DFT results

r²SCAN with independent particles and HSE06's gap, at 589 nm run on Cs2CdTiSe4 (space group Imm2) finished: birefringence at 589 nm, if that lies below the direct gap = 0.126, refractive index at 589 nm, if that lies below the direct gap = 2.25
r²SCAN+U run on monoclinic MnF3 (space group C2/c) finished: bulk modulus = 26 GPa
at 0 K, r²SCAN run on RbGeBr3 (space group R3c) finished: largest clamped Pockels coefficient r = 39.69 pm/V, largest clamped n³r = 323.6 pm/V, clamped n³r over the permittivity along the field in the best direction = 29.33 pm/V
HSE06 run on LiNbO3-type ZnSnO3 (space group R3c) finished: theoretical least direct gap = 3.20 eV, theoretical band gap with spin-orbit coupling = 3.19 eV, density = 6.87 g/cm³, energy above competing phases = 42 meV/atom; vs expt.: band gap 3.4 eV
r²SCAN run on rhombohedral Na2ScIO6 (space group R-3) finished: density = 4.47 g/cm³, energy above competing phases = -47 meV/atom, cohesive energy = 4.26 eV/atom
r²SCAN run on cubic Ba2LaAsO6 (space group Fm-3m) finished: net moment = 0.0 μB/atom
HSE06 run on phase III KNO3 finished: net moment = 0.0 μB/atom
r²SCAN+D4 run on monoclinic YBi2O3Cl3 (space group P2_1/m) finished: energy of formation = -2.2 eV/atom